* hexagonal BN (P6<sub>3</sub>mc, #186): DFT-HSE06 calculated E<sub>g</sub> 7.06 eV [expt.: BN (phase not stated): band gap = 6.4 eV (300 K, indirect)]
* orthorhombic CaHf<sub>2</sub>N<sub>3</sub> (Fddd, #70): DFT-r2SCAN B<sub>0</sub> 212 GPa